Computed values

r2SCAN+rVV10 run on P-6m2 TaN(10-10) on R3m InSe(0001) (remark: this method failed a lab check: work of separation) finished: work of separation = 0.32 J/m²